Simulation summary

SrMg2Bi2 (P-3m1) / r²SCAN+rVV10 / phonon free energy at 50 K 23 meV/atom / phonon free energy at 100 K 17 meV/atom / phonon free energy at 200 K -9 meV/atom / phonon free energy at 298 K -47 meV/atom / phonon free energy at 600 K -205 meV/atom / phonon free energy at 1000 K -474 meV/atom
CdMgGe2As4 (I-4) / r²SCAN+rVV10 / rate of change of the top mode's frequency with pressure 7.9 cm-1/GPa / Grüneisen parameter γ_i of the highest-wavenumber mode 1.65 / minimum Grüneisen coefficient of vibrational modes with wavenumbers of at least 50 cm-1 -2.2 / bulk modulus B 63 GPa